We ran DFT-r2SCAN on a N12P6TeZn4(100) slab (space group I-43m, no. 217) (terminated by a half layer of P, with 2 Zn beneath) and found that its filled surface states above valence top is 0.98 eV, its empty surface states below conduction bottom is 2.52 eV and its tensile surface stress averaged over directions is 2.7 N/m.
We ran DFT-r2SCAN on a (010) slab of SrNb2O6 (strontium metaniobate) (space group C2/m, no. 12) (SrNb2O6-terminated, with SrNb2O6 beneath) and found that its filled surface states above valence top is 0.45 eV and its tensile surface stress averaged over directions is 1.3 N/m.
When an ordered MgTe0.5Se0.5(001) slab (space group I-42d, no. 122) (terminated by a half layer of Mg, with TeSe beneath) is calculated with r2SCAN+rVV10, the filled surface states above valence top is 0.32 eV and the tensile surface stress averaged over directions is -0.4 N/m.
We ran DFT-r2SCAN on a (110) slab of La2Zr2O7 (lanthanum zirconium oxide) (space group C2/m, no. 12) (O-terminated, with O and La beneath) and found that its filled surface states above valence top is 0.44 eV and its tensile surface stress averaged over directions is 1.2 N/m.
When a (10-11) slab of Ba3V2O8 (barium orthovanadate) (space group R-3m, no. 166) (terminated by a half layer of Ba, with Ba and O beneath) is calculated with DFT-r2SCAN, the filled surface states above valence top is 0.25 eV and the tensile surface stress averaged over directions is 0.5 N/m.
When a (10-10) slab of lanthanum manganese aluminum sulfide La3MnAlS7 (space group P6_3, no. 173) (S-terminated, with S and La beneath) is calculated with DFT-r2SCAN, the filled surface states above valence top is 0.27 eV and the tensile surface stress averaged over directions is 1.1 N/m.
We ran r2SCAN+U on a (010) slab of Li2Mn(SO4)2 (lithium manganese sulfate) (space group P2_1/c, no. 14) (terminated by O (out of LiO2), with SO, LiO (out of LiO2) and O beneath) and found that its filled surface states above valence top is 0.78 eV and its tensile surface stress averaged over directions is -0.4 N/m.
When a CuOSeY(102) slab (space group P4/nmm, no. 129) (CuO-terminated, with Se beneath) is calculated with DFT-r2SCAN, the filled surface states above valence top is 0.42 eV and the tensile surface stress averaged over directions is 1.4 N/m.
We ran r2SCAN+rVV10 on a GdGeKS4(10-1) slab (space group P2_1, no. 4) (Gd-terminated, with S beneath) and found that its filled surface states above valence top is 0.36 eV and its tensile surface stress averaged over directions is -0.3 N/m.
We ran DFT-r2SCAN on the (210) surface of CoSbS (space group P213) (ending in Co over Sb2S2) and found that its filled surface states above valence top is 0.13 eV, its empty surface states below conduction bottom is 0.18 eV and its tensile surface stress averaged over directions is 0.0 N/m.
When a (001) slab of KAsO3 (potassium metaarsenate) (space group P2_12_12_1, no. 19) (O-terminated, with K beneath) is calculated with DFT-r2SCAN, the filled surface states above valence top is 0.22 eV and the tensile surface stress averaged over directions is 0.1 N/m.
When a (101) slab of barium magnesium bismuth fluoride BaMgBiF (space group P4/nmm, no. 129) (Ba-terminated, with MgF beneath) is calculated with r2SCAN+rVV10, the filled surface states above valence top is 0.19 eV and the tensile surface stress averaged over directions is 0.1 N/m.
When a (210) slab of SnS2 (stannic sulfide) (space group Fd-3m, no. 227) (terminated by 0.5 S (out of SnS2), with SnS1.5 (out of SnS2) and SnS2 beneath) is calculated with DFT-r2SCAN, the filled surface states above valence top is 0.50 eV and the tensile surface stress averaged over directions is -0.2 N/m.
We ran DFT-r2SCAN on a (111) slab of strontium tin oxide Sr3Sn2O7 (space group Cmcm, no. 63) (terminated by a half layer of Sr, with O beneath) and found that its filled surface states above valence top is 0.17 eV, its empty surface states below conduction bottom is 0.62 eV and its tensile surface stress averaged over directions is 1.2 N/m.
We ran DFT-r2SCAN on an ordered Ga1.5Al0.5O3(10-11) slab (space group R-3, no. 148) (AlO-terminated, with O beneath) and found that its filled surface states above valence top is 0.32 eV, its empty surface states below conduction bottom is 0.47 eV and its tensile surface stress averaged over directions is -0.3 N/m.
When an In3PS3(010) slab (space group Pmn2_1, no. 31) (InS-terminated, with S, InS and InP beneath) is calculated with r2SCAN+rVV10, the filled surface states above valence top is 0.23 eV and the tensile surface stress averaged over directions is 0.4 N/m.
We ran r2SCAN+rVV10 on a (102) slab of NH4AlF4 (ammonium tetrafluoroaluminate) (space group P4_2/mbc, no. 135) (terminated by a half layer of F, with HF2, a half layer of F and 3 H beneath) and found that its filled surface states above valence top is 0.52 eV, its empty surface states below conduction bottom is 0.28 eV and its tensile surface stress averaged over directions is 0.8 N/m.
When a thortveitite-type magnesium diarsenate(111) slab (O-terminated, with O and Mg beneath) is calculated with DFT-r2SCAN, the filled surface states above valence top is 0.24 eV, the empty surface states below conduction bottom is 0.38 eV and the tensile surface stress averaged over directions is 1.2 N/m.
When a (100) slab of indium vanadium oxide InV3O9 (space group C2/c, no. 15) (terminated by a half layer of In, with O beneath) is calculated with DFT-r2SCAN, the filled surface states above valence top is 0.41 eV and the tensile surface stress averaged over directions is -0.4 N/m.
We ran DFT-r2SCAN on a Mg4N12P6Se(110) slab (space group I-43m, no. 217) (terminated by a half layer of P, with 2 N beneath) and found that its filled surface states above valence top is 1.53 eV, its empty surface states below conduction bottom is 2.15 eV and its tensile surface stress averaged over directions is -0.1 N/m.
When a (111) slab of cadmium aluminum oxide CdAl4O7 (space group C2/c, no. 15) (O-terminated, with Cd, Al and O beneath) is calculated with DFT-r2SCAN, the filled surface states above valence top is 0.77 eV, the empty surface states below conduction bottom is 0.11 eV and the tensile surface stress averaged over directions is 0.6 N/m.
When a Bi2O21S6(001) slab (space group P-1, no. 2) (O-terminated, with O and S beneath) is calculated with DFT-r2SCAN, the filled surface states above valence top is 0.18 eV and the tensile surface stress averaged over directions is 0.5 N/m.
When a (001) slab of FeNbO4 (ferric niobate) (space group C2/m, no. 12) (O-terminated, with O and FeO beneath) is calculated with r2SCAN+U, the filled surface states above valence top is 0.27 eV and the tensile surface stress averaged over directions is 4.0 N/m.
We ran DFT-r2SCAN on a (101) slab of Zn2SiO4 (zinc orthosilicate) (space group I-42d, no. 122) (terminated by a half layer of Zn, with Zn and O beneath) and found that its filled surface states above valence top is 0.31 eV, its empty surface states below conduction bottom is 0.12 eV and its tensile surface stress averaged over directions is 0.5 N/m.